Computed values

Calculations on the reaction N-H* + GaMe3 → N-GaMe2* + CH4 (first ligand exchange) on Si(100)-2×1 surface with one NH2 and one H per dimer and all NH2 groups aligned on one side of the row (1.18 nm² cell) with r2SCAN+rVV10 yield a length of the new Ga-N bond in the product of 1.92 Å.
Calculations on the reaction Ga(CH3)3(g) → Ga(CH3)2* + CH3* (dissociative adsorption; Ga(CH3)2 goes to the N atom and CH3 to the Al atom) at two bonded surface atoms (bare Al and bare N) on clean AlN(10-10) surface (1.23 nm² cell) with r2SCAN+rVV10 yield a length of the new Ga-N bond in the product of 1.92 Å and a length of the new C-Al bond in the product of 2.00 Å.
With r2SCAN+rVV10, we obtain for the reaction GaH(g) + NH2* → NH(GaH2)* (insertion in a surface bond) at a surface Ga atom on GaN(0001) surface with spectator H adatoms away from the reaction site (H on three top atoms in four, a neighbouring Ga bears H, 1.05 nm² cell) (remark: the surface rearranged as it relaxed) a length of the new Ga-N bond in the product of 1.81 Å and a length of the new Ga-H bond in the product of 1.80 Å.
With r2SCAN+rVV10, we obtain for the reaction GaH(g) + NH2* → NH(GaH2)* (insertion in a surface bond) at a surface In atom on InN(0001) surface with spectator H adatoms away from the reaction site (H on three top atoms in four, a neighbouring In bears H, 1.30 nm² cell) (remark: the surface rearranged as it relaxed) a length of the new Ga-N bond in the product of 1.83 Å and a length of the new Ga-H bond in the product of 1.81 Å.